Computed values

## Ba6ON2F3 (C2/m)
DFT-r2SCAN results
N_5d(EF) of Ba in states/(eV·Ba atom): 0.39
N_2p(EF) of O in states/(eV·O atom): 0.008
N_2p(EF) of N in states/(eV·N atom): 0.015
N_2p(EF) of F in states/(eV·F atom): 0.008

## LuHfH4 (P4/mmm)
DFT-r2SCAN results
N_5d(EF) of Lu in states/(eV·Lu atom): 0.32
N_4f(EF) of Lu in states/(eV·Lu atom): 0.001
N_5d(EF) of Hf in states/(eV·Hf atom): 0.36
N_1s(EF) of H in states/(eV·H atom): 0.002

## La3RhSn3Ge2 (P-62m)
DFT-r2SCAN results
N_4p(EF) of Ge in states/(eV·Ge atom): 0.51

## K3NaOs2O9 (P63/mmc)
DFT-r2SCAN results
N_5d(EF) of Os in states/(eV·Os atom): 0.47
N_2p(EF) of O in states/(eV·O atom): 0.10

## RhPdCuZn (F-43m)
DFT-r2SCAN results
N_4d(EF) of Rh in states/(eV·Rh atom): 1.90
N_4d(EF) of Pd in states/(eV·Pd atom): 0.58
N_3d(EF) of Cu in states/(eV·Cu atom): 0.47
N_3d(EF) of Zn in states/(eV·Zn atom): 0.016

## Sr5Ta5O17 (Pnnm)
DFT-r2SCAN results
N_4d(EF) of Sr in states/(eV·Sr atom): 0.016
N_5d(EF) of Ta in states/(eV·Ta atom): 0.39
N_2p(EF) of O in states/(eV·O atom): 0.017

## Mn2Cu3Sb4 (P63/mmc)
DFT-r2SCAN results
N_3d(EF) of Mn in states/(eV·Mn atom): 0.36
N_3d(EF) of Cu in states/(eV·Cu atom): 0.075
N_5s(EF) of Sb in states/(eV·Sb atom): 0.030
N_5p(EF) of Sb in states/(eV·Sb atom): 0.28

## Er5Pt3 (P63/mcm)
DFT-r2SCAN results
N_5d(EF) of Er in states/(eV·Er atom): 0.94
N_5d(EF) of Pt in states/(eV·Pt atom): 0.14